LAK on r²SCAN geometries gives a Ga atom (bonded to 4 O; 3.66 Å from the defect) at interstitial H (charge +1; as a hydroxyl; nearest metals Ga at 2.3 Å, In at 2.4 Å, Ga at 2.5 Å, In at 2.7 Å and Ga at 2.8 Å) in a-In-Ga-O (cation ratio In:Ga = 1:5) (remark: such values missed their lab check; a learned potential made the glass) a quadrupole coupling C_Q of ⁷¹Ga of 26.4 MHz.
HSE06 on r²SCAN geometries predicts that a Ga atom (neighbours O at 1.84, 1.86 and 1.87 Å; H at 1.52 Å; nearest metal Ga at 3.18 Å; 1.52 Å from the defect) at an O vacancy holding two H (charge 0; as two H on metals; the missing O was bonded to 3 Ga; nearest metals Ga at 1.9 Å, Ga at 2.2 Å, Ga at 2.6 Å, Ga at 2.7 Å and Ga at 2.9 Å) in amorphous-phase Ga$_{2}$O$_{3}$ (remark: such values missed their lab check; a learned potential made the glass) has a quadrupole coupling C_Q of ⁷¹Ga of -22.7 MHz and a field-gradient asymmetry η of 0.08.
DFT (r2SCAN) predicts that a Ga atom (bonded to 4 O; 3.07 Å from the defect) (the higher in coupling of 2 such) at an O vacancy (charge +2; the missing O was bonded to 2 Ga and 1 Zn; nearest metals Ga at 1.8 Å, Zn at 2.3 Å, Ga at 2.4 Å, Ga at 3.1 Å and Ga at 3.1 Å) in a-Ga-Zn-O (cation ratio Ga:Zn = 2:1) (remark: such values missed their lab check; a learned potential made the glass; the sign means little, as η is near 1) has a quadrupole coupling C_Q of ⁷¹Ga of 8.3 MHz and a field-gradient asymmetry η of 0.99.
DFT (r2SCAN) predicts that a Ga atom (bonded to 4 O; 3.17 Å from the defect) at an O vacancy holding one H (charge -1; as H on metal; the missing O was bonded to 3 Ga; nearest metals Ga at 1.9 Å, Ga at 2.0 Å, Ga at 2.5 Å, Ga at 2.9 Å and Zn at 3.0 Å) in a-Ga-Zn-O (cation ratio Ga:Zn = 5:1) (remark: such values missed their lab check; a learned potential made the glass; metals trap two of the electrons; includes a lasting rearrangement of the glass; the sign means little, as η is near 1) has a quadrupole coupling C_Q of ⁷¹Ga of 11.0 MHz and a field-gradient asymmetry η of 0.94.
HSE06 on r²SCAN geometries gives a Ga atom (bonded to 4 O; 3.15 Å from the defect) at an O vacancy holding one H (charge -1; as H on metal; the missing O was bonded to 1 In and 2 Ga; nearest metals In at 1.5 Å, Ga at 2.1 Å, Ga at 2.1 Å, In at 3.2 Å and Ga at 3.4 Å) in a-In-Ga-O (cation ratio In:Ga = 2:1) (remark: such values missed their lab check; a learned potential made the glass; the structure isn't a minimum in HSE06; it may ionize in a larger cell; metals trap two of the electrons, and in HSE06 such forms are almost never as stable as charge +1) a quadrupole coupling C_Q of ⁷¹Ga of 22.2 MHz.
HSE06 on r²SCAN geometries gives a Ga atom (bonded to 4 O; 2.76 Å from the defect) at an O vacancy holding one H (charge -1; as H on metal; the missing O was bonded to 1 Ga and 3 Zn; nearest metals Ga at 1.8 Å, Zn at 2.6 Å, Zn at 2.6 Å, Zn at 2.7 Å and Ga at 2.8 Å) in a-Ga-Zn-O (cation ratio Ga:Zn = 1:1) (remark: such values missed their lab check; a learned potential made the glass; metals trap two of the electrons; includes a lasting rearrangement of the glass) a quadrupole coupling C_Q of ⁷¹Ga of 20.1 MHz.
HSE06 on r²SCAN geometries gives a Ga atom (bonded to 5 O; 2.53 Å from the defect) at interstitial H (charge +1; as a hydroxyl; nearest metals Ga at 2.5 Å, Ga at 2.5 Å, Ga at 2.8 Å, Ga at 2.8 Å and In at 3.0 Å) in In-Ga-Zn oxide (amorphous, 1:4:1 metal atomic ratio) (remark: such values missed their lab check; a learned potential made the glass) a quadrupole coupling C_Q of ⁷¹Ga of -24.7 MHz.
LAK on r²SCAN geometries gives a Ga atom (bonded to 5 O; to 4 O without the defect; 3.84 Å from the defect) at interstitial H (charge -1; as a hydroxyl; nearest metals Ga at 2.4 Å, In at 2.8 Å, Ga at 2.9 Å, Ga at 3.1 Å and Ga at 3.4 Å) in a-In-Ga-O (cation ratio In:Ga = 1:2) (remark: such values missed their lab check; a learned potential made the glass; metals trap two of the electrons, and in HSE06 such forms are almost never as stable as charge +1) a quadrupole coupling C_Q of ⁷¹Ga of -27.7 MHz.